γ-TiAl, at a pressure of 8 GPa
functional: vdW-DF-cx
DOS within ~0.2 eV of E_F: 0.873 states/eV per atom
average Fermi velocity: 3.787 10⁵ m/s
unscreened plasma energy averaged over polarisation directions: 5.113 eV
basal-plane Drude plasma energy ħω_p: 5.291 eV
bare c-axis plasma frequency ω_p,c: 4.737 eV
product of resistivity and electron mean free path, averaged over directions: 8.284 10⁻¹⁶ Ω m²

VPd2 (Immm, no. 71)
functional: PBEsol
DOS within ~0.2 eV of E_F: 0.818 states/eV per atom
average Fermi velocity: 4.050 10⁵ m/s
Hill shear modulus: 91.99 GPa
Young's modulus (Voigt–Reuss–Hill average): 242.9 GPa
Poisson's ratio from the Hill-averaged bulk and shear moduli: 0.320
speed of sound (longitudinal, polycrystalline): 5.745 km s⁻¹

AlB2-type NbB2 (P6/mmm), -1% biaxial strain in the (11-20) plane
functional: PBE+SOC
DOS within ~0.2 eV of E_F: 0.330 states/eV per atom
average Fermi velocity: 8.306 10⁵ m/s

Nb2TiC3 (P-3m1, no. 164), at the lattice parameters of Hf2TiC3
functional: PBE
DOS within ~0.2 eV of E_F: 0.368 states/eV per atom

monteponite (CdO), +0.75% (111) biaxial strain
functional: PBE+D3(BJ)
remark: doubtful
DOS within ~0.2 eV of E_F: 0.045 states/eV per atom

delta-AuSn (P63/mmc, no. 194), at a pressure of 2 GPa
functional: PW91
DOS within ~0.2 eV of E_F: 0.321 states/eV per atom
average Fermi velocity: 11.58 10⁵ m/s

LiAgGe (P63mc, no. 186), at the lattice parameters of LiGaGe
functional: PBEsol
DOS within ~0.2 eV of E_F: 0.369 states/eV per atom
unscreened plasma energy averaged over polarisation directions: 6.849 eV
basal-plane Drude plasma energy ħω_p: 6.737 eV
bare c-axis plasma frequency ω_p,c: 7.067 eV
product of resistivity and electron mean free path, averaged over directions: 9.559 10⁻¹⁶ Ω m²
(ρλ)_ab: 9.975 10⁻¹⁶ Ω m²

TiVC2 (P4/mmm)
functional: PBEsol
DOS within ~0.2 eV of E_F: 0.413 states/eV per atom
average Fermi velocity: 4.433 10⁵ m/s
Hill shear modulus: 216.8 GPa
Young's modulus (Voigt–Reuss–Hill average): 522.9 GPa
elastic tensor component C11: 573.9 GPa
elastic tensor component C12: 189.2 GPa